Compound & Symmetry & Case & Functional & Surface energy [J/m²] \\
\hline
TbRh2B2C (112) surface & I4/mmm, #139 & terminated by B over TbRh2C & r2SCAN meta-GGA & 1.7 \\
orthorhombic GST124 (GeSb$_2$Te$_4$) & Pbam, #55 & (100) surface plane, Sb-terminated, with Te and Te beneath & r²SCAN+rVV10 & 0.2 \\
two-layer pseudowollastonite (calcium metasilicate) & C2/c, #15 & (11$\bar{1}$) surface plane, O-terminated, with SiO, O and Ca beneath & r2SCAN meta-GGA & 0.9 \\
rhombohedral Sc$_2$CF$_2$ & R$\bar{3}$m, #166 & (0001) surface plane, F-terminated, with Sc beneath & r²SCAN+rVV10 & 0.1 \\
monoclinic ScZr$_5$N$_6$ & C2/m, #12 & (131) surface plane, ScZr$_5$N$_6$-terminated, with ScZr$_5$N$_6$ beneath & r2SCAN meta-GGA & 1.6 \\
La4Ni3O10 & Cmce & (010) surface, ending in O over La & r2SCAN meta-GGA & 1.0 \\
rhombohedral Tm$_6$ReO$_{12}$ & R$\bar{3}$, #148 & (0001) surface plane, terminated by 3 O, with 3 O and 3 Tm beneath & r2SCAN meta-GGA & 1.0 \\
hexagonal Sr$_3$Co(CN)$_3$ & P6$_3$/m, #176 & (11$\bar{2}$0) surface plane, terminated by N (out of SrN), with Sr (out of SrN), N (out of SrN), C, Sr (out of SrN) and SrCN beneath & r2SCAN meta-GGA & 0.7 \\
B2 TiCo & - & (110) surface plane, TiCo-terminated, with TiCo beneath & r2SCAN meta-GGA & 2.3 \\
tetragonal La$_4$AsSe$_3$ & I4/mmm, #139 & (100) surface plane, La$_4$AsSe$_3$-terminated, with La$_4$AsSe$_3$ beneath & r²SCAN+rVV10 & 0.8 \\
pyrite-type zinc diselenide & - & (110) surface plane, Se-terminated, with Zn$_2$Se$_2$ beneath & r2SCAN meta-GGA & 0.4 \\
monoclinic Sr$_2$SnSbAs & P2$_1$/m, #11 & (100) surface plane, SnSb-terminated, with Sr beneath & r²SCAN+rVV10 & 0.4 \\